Calculated properties

aminated monoclinic HfO2(001), with 3.8 bridging NH2 and 3.8 bridging OH per nm², surface Hf atom (bonded to 5 O and N, and to O of the adsorbate; 1.2 Å below the adsorbate-free surface's top heavy atom; one of 2 alike) beside reacted HCOOH (split into CHO2 (on Hf) and H (on N)), coverage 0.95 per nm² by r2SCAN ΔSCF on r2SCAN+rVV10 geometries (remark: its lab check passed, but had no case like this; the surface is metastable, as it has a lower form; its calibration, in a metal, may not carry over; other products may be lower; less sure for a transition metal in a compound) => Hf 4f7/2 core ionization energy (relative to the vacuum level of the surface with no adsorbate, calibrated using one experimental peak) 20.78 eV